## KNpF6 [Fm-3m]
r2SCAN results
minimum Np–F interatomic distance: 2.07 Å
minimum K–F interatomic distance: 2.64 Å

## C13H13Cl4N2OSb [P-1]
r2SCAN+rVV10 results
minimum Sb–Cl interatomic distance: 2.43 Å

## Y8C4Bi [C2/m]
r2SCAN results
minimum Y–C interatomic distance: 2.45 Å
minimum Y–Bi interatomic distance: 3.55 Å

## Pb3(AsO4)Br3 [R3m]
r2SCAN+rVV10 results
minimum As–O interatomic distance: 1.68 Å
minimum Pb–O interatomic distance: 2.33 Å
minimum Pb–Br interatomic distance: 3.07 Å

## KTmTe2 [R-3m]
r2SCAN+rVV10 results
minimum Tm–Te interatomic distance: 3.05 Å
minimum K–Te interatomic distance: 3.47 Å

## CaSc2Zn6 [P6/mmm]
r2SCAN results
minimum Zn–Zn interatomic distance: 2.45 Å
minimum Sc–Zn interatomic distance: 3.00 Å
minimum Ca–Zn interatomic distance: 3.05 Å

## Cs4KPu3Cl12 [Im-3m]
r2SCAN+U results
minimum Pu–Cl interatomic distance: 2.73 Å
minimum K–Cl interatomic distance: 2.94 Å
minimum Cs–Cl interatomic distance: 4.01 Å

## K2Ta3Cl9 [C2/m]
r2SCAN+rVV10 results
minimum Ta–Cl interatomic distance: 2.46 Å
minimum K–Cl interatomic distance: 2.99 Å

## Tl3AuO6 [P-1]
r2SCAN results
minimum Au–O interatomic distance: 1.99 Å
minimum Tl–O interatomic distance: 2.18 Å

## La4Cu3O4S4 [I-42m]
r2SCAN results
minimum Cu–S interatomic distance: 2.34 Å
minimum La–O interatomic distance: 2.36 Å

## Y8AsP3S4 [R-3m]
r2SCAN results
minimum Y–P interatomic distance: 2.78 Å
minimum Y–S interatomic distance: 2.81 Å
minimum Y–As interatomic distance: 2.82 Å

## MnTi2NbO8 [Cmmm]
r2SCAN+U results
minimum Ti–O interatomic distance: 1.88 Å
minimum Mn–O interatomic distance: 1.96 Å
minimum Nb–O interatomic distance: 1.97 Å

## SrCaCu2Sb2 [P-3m1]
r2SCAN results
minimum Cu–Sb interatomic distance: 2.58 Å
minimum Ca–Cu interatomic distance: 3.25 Å
minimum Sr–Sb interatomic distance: 3.41 Å

## Cs3Rb2NaBr6 [C2/m]
r2SCAN+rVV10 results
minimum Na–Br interatomic distance: 3.11 Å
minimum Rb–Br interatomic distance: 3.39 Å
minimum Cs–Br interatomic distance: 3.52 Å

## La8CoRuRh2 [P2/m]
r2SCAN results
minimum La–Co interatomic distance: 2.76 Å
minimum La–Ru interatomic distance: 2.83 Å
minimum La–Rh interatomic distance: 2.85 Å

## AgAu6Ga [P4/mmm]
r2SCAN results
minimum Au–Au interatomic distance: 2.87 Å
minimum Au–Ga interatomic distance: 2.87 Å
minimum Ag–Au interatomic distance: 2.91 Å

## C26H38Ge2N4 [P-1]
r2SCAN+rVV10 results
minimum H–C interatomic distance: 1.08 Å
minimum N–C interatomic distance: 1.37 Å
minimum C–C interatomic distance: 1.39 Å
minimum N–Ge interatomic distance: 1.87 Å

## BaGaAs [C2/m]
r2SCAN+rVV10 results
minimum Ga–Ga interatomic distance: 2.40 Å
minimum Ga–As interatomic distance: 2.48 Å
minimum Ba–Ga interatomic distance: 3.36 Å

## Tl3CrNp3Se8 [R-3m]
r2SCAN+rVV10 results
minimum Cr–Se interatomic distance: 2.65 Å
minimum Np–Se interatomic distance: 2.88 Å
minimum Tl–Se interatomic distance: 3.25 Å

## RaAm(PO4)2 [C2/c]
r2SCAN results
minimum P–O interatomic distance: 1.53 Å
minimum Am–O interatomic distance: 2.31 Å
minimum Ra–O interatomic distance: 2.86 Å

## HfS2I2 [C2/m]
r2SCAN+rVV10 results
minimum S–S interatomic distance: 2.07 Å
minimum Hf–S interatomic distance: 2.57 Å
minimum Hf–I interatomic distance: 2.92 Å

## FePd4Ag [Pmmm]
r2SCAN results
minimum Pd–Pd interatomic distance: 2.64 Å
minimum Fe–Pd interatomic distance: 2.71 Å
minimum Pd–Ag interatomic distance: 2.79 Å

## BaYAlSe4 [P2_1/m]
r2SCAN+rVV10 results
minimum Al–Se interatomic distance: 2.33 Å
minimum Y–Se interatomic distance: 2.85 Å
minimum Ba–Se interatomic distance: 3.11 Å

## Na2BiNpO6 [P2_1/c]
r2SCAN results
minimum Np–O interatomic distance: 2.01 Å
minimum Bi–O interatomic distance: 2.31 Å
minimum Na–O interatomic distance: 2.36 Å

## Sm2Cu2In [P4/mbm]
r2SCAN results
minimum Cu–Cu interatomic distance: 2.55 Å
minimum Sm–Cu interatomic distance: 2.92 Å
minimum Cu–In interatomic distance: 3.04 Å

## K2InPuO6 [Fm-3m]
r2SCAN+U results
minimum Pu–O interatomic distance: 2.00 Å
minimum In–O interatomic distance: 2.16 Å
minimum K–O interatomic distance: 2.94 Å

## Mg3RuPd2Ga3 [P-62m]
r2SCAN results
minimum Ru–Ga interatomic distance: 2.55 Å
minimum Pd–Ga interatomic distance: 2.66 Å
minimum Mg–Pd interatomic distance: 2.75 Å

## Zr4Cu3Au [Pmm2]
r2SCAN results
minimum Cu–Cu interatomic distance: 2.56 Å
minimum Cu–Au interatomic distance: 2.63 Å
minimum Zr–Cu interatomic distance: 2.77 Å
minimum Zr–Au interatomic distance: 2.83 Å

## CaY5Sb6 [C2/m]
r2SCAN+rVV10 results
minimum Y–Sb interatomic distance: 3.07 Å
minimum Ca–Sb interatomic distance: 3.14 Å

## Ca5SnS6 [C2/m]
r2SCAN results
minimum Ca–S interatomic distance: 2.82 Å
minimum Sn–S interatomic distance: 2.91 Å

## Cs2LaPu3O12 [C2/m]
r2SCAN results
minimum Pu–O interatomic distance: 1.83 Å
minimum La–O interatomic distance: 2.35 Å
minimum Cs–O interatomic distance: 3.12 Å

## LiCaNp2O8 [C2/m]
r2SCAN results
minimum Np–O interatomic distance: 1.87 Å
minimum Li–O interatomic distance: 2.23 Å
minimum Ca–O interatomic distance: 2.29 Å